Simulation summary

At the PET-OMAD-S (machine-learned potential) level, VMo2N3 (#155) shows a transverse speed of sound in a polycrystal of 4.331 km/s and an elastic Debye temperature of 682.1 K.
At the DFT-LDA level, BiSb7 (#160) shows a transverse speed of sound in a polycrystal of 1.931 km/s and an elastic Debye temperature of 204.2 K.
According to MACE-MPA-0 (machine-learned potential), KRb3SeTe (R3m) has a transverse speed of sound in a polycrystal of 1.577 km/s and an elastic Debye temperature of 144.6 K.
According to PET-OMat-S (machine-learned potential), Nb4Co4Ga2BiSb (#82) has a transverse speed of sound in a polycrystal of 2.872 km/s and an elastic Debye temperature of 370.6 K.